Simulation summary

Nb6Mo5Al (Immm) by PET-OMat-S (machine-learned potential) → shear modulus (Hill average) 66.45 GPa, Young's modulus (Hill average) 179.2 GPa, Poisson's ratio (Hill average) 0.348, longitudinal speed of sound in a polycrystal 5.737 km/s, transverse speed of sound in a polycrystal 2.766 km/s, elastic Debye temperature 360.4 K
Si7C5Ge2 (R3m) by hybrid DFT (HSE06) (remark: doubtful: it includes the strain energy of another functional's geometry) → energy of formation 0.10 eV/atom
Hf3FeIr2 (P4/mmm), -1.2% (001) biaxial strain by PBEsol+DMFT → calculated band gap 0.00 eV
Ba2ZnSeO6 (Fm-3m) by DFT (r2SCAN) → volume 12.7 Å³/atom